First-principles data

1. RuPt in P4/nmm, (110) surface, 7.6 Å film: WC D(E) averaged from about 0.2 eV below to about 0.2 eV above EF 1.191 states/eV per atom
2. K2O4PtRb (100) surface in I-4m2, No. 119, d_slab = 9.5 Å: PBEsol D(E) averaged from about 0.2 eV below to about 0.2 eV above EF 1.497 states/eV per atom
3. GaN2NiTi4 (11-20) surface in P-6m2, No. 187, d_slab = 5.9 Å: r2SCAN D(E) averaged from about 0.2 eV below to about 0.2 eV above EF 0.609 states/eV per atom
4. Ge2NSc2Ti2 (100) surface in I4/mmm, No. 139, d_slab = 6.0 Å: r2SCAN D(E) averaged from about 0.2 eV below to about 0.2 eV above EF 0.918 states/eV per atom
5. Fe6Si6Y (10-11) surface in P6/mmm, No. 191, d_slab = 3.7 Å: r2SCAN D(E) averaged from about 0.2 eV below to about 0.2 eV above EF 0.413 states/eV per atom, spin polarisation in the vicinity of the Fermi level -17.13 %, largest atomic spin magnetic moment 2.723 μB
6. Ag7Cu (110) surface in P4/mmm, No. 123, d_slab = 6.1 Å: r2SCAN (remark: doubtful) D(E) averaged from about 0.2 eV below to about 0.2 eV above EF 0.335 states/eV per atom
7. In2Zr (001) surface in I41/amd, No. 141, d_slab = 20.3 Å: r2SCAN D(E) averaged from about 0.2 eV below to about 0.2 eV above EF 0.363 states/eV per atom
8. ordered Hf0.5Ti0.5N (11-20) surface in P63/mmc, No. 194, d_slab = 4.6 Å: mBEEF D(E) averaged from about 0.2 eV below to about 0.2 eV above EF 0.564 states/eV per atom